compound; symmetry; method; volume [Å^3/atom]
KCdGeO3F; P-6m2; SevenNet-0 (machine-learned potential); 17.8